RPBE//rev-vdW-DF2 predicts that the O-transfer step from adsorbed PFO to the Ru(0001) surface, PFO* → PF* + O* (remark: not checked against measurements) has a reaction energy relative to isolated adsorbed species, without coadsorbate interactions of -0.51 eV.
RPBE//rev-vdW-DF2 gives the MoCl4 + B → MoCl3 + BCl reaction with all species adsorbed on Mo(111) (remark: this method puts whole depositions too far uphill) a reaction energy relative to isolated adsorbed species, without coadsorbate interactions of -1.53 eV.